When the gas-phase dissociative ionization e⁻ + BCl(OMe) → B(OMe) + Cl⁺ + 2 e⁻ is calculated with r2SCAN-D4//ωB97X-D3(BJ) (remark: not checked against measurements), the thermochemical threshold energy at 0 K is 16.56 eV. When Pb substituting for Si in α-quartz O2Si (P3_221, No. 154) (lowest formation energy configuration for each q) is calculated with hybrid DFT (HSE06) (remark: a doubtful state; not checked against measurements), the relaxation volume (charge -2, Fermi level at the valence band top) is 29.4 Å³, the relaxation volume (charge -2, Fermi level at the conduction band bottom) is -4.3 Å³, the slope of the formation energy with tensile biaxial strain in the (001) plane (charge -2, Fermi level at the valence band top) is -156 meV/%, the slope of the formation energy with tensile strain under uniaxial stress along [100] (charge -2, Fermi level at the valence band top, minimum over orientations) is -112 meV/% and the slope of the formation energy with tensile strain under uniaxial stress along [100] (charge -2, Fermi level at the valence band top, maximum over orientations) is -23 meV/%. We ran HISS on Rh in an interstitial position in monoclinic HfO2 (net magnetization 0 μB (q = +3), 1 μB (q = +2)) (remark: a lower electronic state was found; an unsure charge correction; such values missed their lab check) and found that its emission width at 0 K (electron capture at charge +3) is 0.70 eV. When a periodic (110) heterostructure of alternating SrTiO3 and BaZrO3 perovskite layers (1 and 1 cation planes in turn, stress-free, space group Fmm2) is calculated with HSE06 on r2SCAN+rVV10 geometries (remark: not checked against measurements), the calculated band gap is 4.0 eV. We ran DFT (r2SCAN) on hydrogen interstitial (H_i) in amorphous In-Zn oxide with In:Zn = 5:1 (-1 charge state, H coordinated by three In (1.92, 1.92, 2.10 Å) and 2.35 Å from the closest O) (remark: a learned potential made the glass; this method's wavenumbers just missed their lab check) and found that its highest harmonic wavenumber of H is 1454 cm-1 and its Bader charge of H is -0.48 e. We ran PBEsol ΔSCF on r2SCAN+rVV10 geometries on an O atom (in ClMoO2; bonded to Mo) of the adsorbed product of the step O-H* + MoO2Cl2 → O-MoO2Cl* + HCl on hydroxylated wurtzite ZnO(0001) with a bridging OH density of 5.6 × 10¹⁴ cm⁻² (adsorbate coverage of 0.92 per nm²) (remark: not checked against measurements; the slab has an unscreened polarization field; the product may have lower forms; less sure, as electrons probably drifted into a level that the hole pulls down) and found that its core-level O 1s binding-energy shift (relative to O bonded to Mo in gaseous MoO2Cl2) is -4.38 eV. We ran HSE06 on r2SCAN geometries on an O atom (bonded to 2 In and 2 Zn at 2.00 to 2.16 Å) in non-crystalline In-Zn oxide of metal composition In:Zn = 2:1 (non-defective cell, melt-quench realization 2) (remark: such values missed their lab check; a learned potential made the glass) and found that its quadrupole coupling C_Q of ¹⁷O is -2.03 MHz. When intact adsorbed N2H4 on clean Ir(111) (adsorbate coverage of 0.98 per nm²) is calculated with r2SCAN on r2SCAN+rVV10 geometries, the work function with the adsorbate is 3.90 eV. We ran HSE06 ΔSCF on r2SCAN+rVV10 geometries on a Si atom (in ClHSi; bonded to H and Cl, and to 2 O of the surface) of the adsorbed product of the step O-H* + O-SiHCl2* → (O)2SiHCl* + HCl (earlier: SiHCl3 binds at O-H and loses Cl as HCl) on amorphous InGaZnO4 with 6.9 OH per nm² (coverage 0.86 per nm²) (remark: its lab check passed, but had no case like this; one small patch, and a learned potential made the glass; the surface is metastable, as it has a lower form; the product may have lower forms) and found that its core-level Si 2p3/2 binding energy (from the vacuum level of the adsorbate-free surface, calibrated to one measured line) is 106.96 eV. We ran ωB97X-D3(BJ) on an intermediate minimum on the potential energy surface for the gas-phase ligand exchange NbF5 + TiCl4 → NbClF4 + TiCl3F (on the singlet surface, new bonds made with the old ones still present) and found that its Nb-F distance (bond that the reaction breaks) is 2.00 Å, its Nb-F Mayer bond order (bond that the reaction breaks) is 0.48, its Ti-Cl distance (bond that the reaction breaks) is 2.36 Å, its Ti-Cl Mayer bond order (bond that the reaction breaks) is 0.68, its Nb-Cl distance (bond that the reaction forms) is 2.58 Å and its Nb-Cl Mayer bond order (bond that the reaction forms) is 0.49. We ran DFT (PBEsol) on monoclinic ZrO2 (P21/c) in which strontium takes 6.25% of the metal sites by successively filling neighboring metal planes normal to the polar phase's c axis and is compensated by vacancies at 3.12% of the oxygen positions (Zr30Sr2O62 cell at its equilibrium lattice parameters) (remark: not checked against measurements) and found that its shortest edge of the pseudocubic cell is 5.174 Å, its middle edge of the pseudocubic cell is 5.220 Å and its longest edge of the pseudocubic cell is 5.308 Å. We ran DFT (r2SCAN) on a free-standing 1.55 nm diameter [110] nanowire of Al3Sc (Pm-3m) (64 atoms per repeat, as Al48Sc16, 300 K, current along the wire, by projection on atomic spheres) and found that its share of the ballistic conductance (on the undercoordinated atoms) is 66.0 %. When an isolated pair of neutral Cl and Cd atoms (lowest electronic state found, relative to the separate atoms) is calculated with scalar-relativistic CCSD(T) (remark: not checked against measurements), the interaction energy (0.3 Å apart) is 5771.3 eV, the interaction energy (0.35 Å apart) is 3970.5 eV, the interaction energy (0.4 Å apart) is 2774.9 eV, the interaction energy (0.5 Å apart) is 1483.2 eV, the interaction energy (0.6 Å apart) is 869.7 eV and the interaction energy (0.7 Å apart) is 522.9 eV. When interstitial Al in tetragonal Al4Ca intermetallic (I4/mmm, No. 139) is calculated with RPBE (remark: not checked against measurements), the effective formation energy (stoichiometric crystal at 300 °C) is 1.72 eV. We ran optB88-vdW//rev-vdW-DF2 on the reaction TiCpNCl* → TiNCl* + (Cp)* on N/Ti-terminated TiN(100) (remark: the same calculation in rev-vdW-DF2 missed its lab check; DFT didn't follow the whole path) and found that its activation barrier from the adsorbed reactant is 1.29 eV. We ran hybrid DFT (HSE06) on Al migration by the interstitial mechanism in C (Fd-3m) (path: the lowest for long-range travel, charge +1) (remark: the same calculation in r2SCAN missed its lab check) and found that its lowest principal value of the saddle's elastic dipole less the ground state's orientation average (positive if it expands the crystal) is -29.6 eV, its middle principal value of the saddle's elastic dipole less the ground state's orientation average (positive if it expands the crystal) is 3.5 eV and its highest principal value of the saddle's elastic dipole less the ground state's orientation average (positive if it expands the crystal) is 36.8 eV. We ran PBEsol + Boltzmann transport with a constant mean free path on Zr2Al (I4/mcm) (r2SCAN structure) (remark: not checked against measurements) and found that its transverse orbital magnetoresistance Δρ/ρ (averaged over three axes, with field times mean free path at 100 T nm) is 3.0 %, its transverse orbital magnetoresistance Δρ/ρ (averaged over three axes, with field times mean free path at 1000 T nm) is 65 %, its longitudinal orbital magnetoresistance Δρ/ρ (averaged over three axes, with field times mean free path at 100 T nm) is 1.7 % and its longitudinal orbital magnetoresistance Δρ/ρ (averaged over three axes, with field times mean free path at 1000 T nm) is 22 %. We ran B2GP-PLYP-D3(BJ)//ωB97X-D3(BJ) on the gas-phase dissociative ionization e⁻ + SiH(NsBu2) → SiH⁺ + NsBu2 + 2 e⁻ (remark: not checked against measurements) and found that its thermochemical threshold energy at 0 K is 11.85 eV. When gaseous SeI4 (name: selenium tetraiodide) is calculated with CCSD(T)//ωB97X-D3(BJ) (remark: not checked against measurements; probably a little low, as the bonds to iodine come out too short), the vertical electron affinity is 2.68 eV and the anion vertical detachment energy (the anion is rearranged) is 3.66 eV. We ran r2SCAN+rVV10 on C_Se in free-standing puckered monolayer GeSe (remark: the carrier is lower when delocalised; an unsure charge correction; such values missed their lab check) and found that its transition level above valence band (+2/+1) is -0.48 eV, its transition level below conduction band (+2/+1) is 2.09 eV and its transition level relative to the vacuum level (+2/+1) is -5.47 eV. We ran PBE0-D3(BJ)//ωB97X-D3(BJ) on the electron-induced loss of a singly charged fluorine cation from gas-phase SiF2(SH) leaving neutral SiF(SH) and 2 free electrons (remark: not checked against measurements) and found that its thermochemical threshold energy at 0 K is 22.06 eV. When thermal ALD of RuSi on Ru/Si-terminated CsCl-type RuSi(110) from Ru(EtCp)2, then SiH4 (doses: 10 Pa for 2 s then 100 Pa for 10 s, with 5 s purges) is calculated with a mean-field microkinetic model on r2SCAN+rVV10//rev-vdW-DF2 (worse than guessing on published processes) (remark: this model missed its lab check; growth from the precursor alone may be false; the model has no sink for the precursor's carbon, so any that stays limits growth; no growth of RuSi, with solid SiC favoured; that may be false, as this functional puts deposition too far uphill), the net Ru growth per cycle (400 °C) is 0.00 atoms/nm² and the net Si growth per cycle (400 °C) is 0.00 atoms/nm². When the AlHCl adsorbate on Co(0001) is calculated with optB88-vdW//rev-vdW-DF2 (remark: the same calculation in rev-vdW-DF2 missed its lab check), the formation energy (against Al(s) and HCl(g)) is -2.15 eV. When Ru2Al3 (I4/mmm) is calculated with RPBE + Boltzmann transport (remark: the same calculation in r2SCAN missed its lab check), the phonon-limited resistivity at 295 K (along a) is 7.19 μΩ cm, the phonon-limited resistivity at 295 K (along c) is 24.9 μΩ cm and the phonon-limited resistivity at 295 K (averaged over directions) is 9.42 μΩ cm.